## SiH2I2/IrSi(011) (b < a < c setting, Si-terminated) with 8.9 Cl/nm² preadsorbed, lateral cell area: 1.57 nm²
rev-vdW-DF2 results
remark: it may split as it lands
internal I-Si bond length of the adsorbate: 2.45 Å
internal Si-H bond length of the adsorbate: 1.49 Å